Simulation summary

Calculations on In on Si's site next to a vacancy of Si in diamond cubic Si (Fd-3m) (charge 0, spin 1/2, about C2h symmetry, nucleus: Si with 3 Si at 2.35 to 2.38 Å and 1 In at 2.86 Å, with the most spin, mean of 2 alike) with r2SCAN on HSE06 geometries (remark: sensitive to the k-mesh) yield a net spin on the atom (in its Voronoi cell) of 0.187 electrons.

With r2SCAN on HSE06 geometries, we obtain for Ti on Si's site next to a vacancy of Si in 4H-SiC (P63mc) (4H polytype, charge -2, spin 1, on the hexagonal site of Si and the quasi-cubic site of Si, about Cs symmetry, nucleus: C with 3 Si at 1.83 Å, with the most spin, mean of 2 alike) a net spin on the atom (in its Voronoi cell) of 0.534 electrons.